Calculated properties

The adsorbed product of the step O-H* + Si(nPr)Cl3 → O-Si(nPr)Cl2* + HCl on amorphous SiO2 with 4.1 OH per nm² (coverage 0.69 per nm²) was studied in r2SCAN on r2SCAN+rVV10 geometries (remark: one small patch, and a learned potential made the glass; the surface is metastable, as it has a lower form; the product may have lower forms), where its shift of the vacuum level by the adsorbate (relative to the adsorbate-free surface) equals 0.06 eV.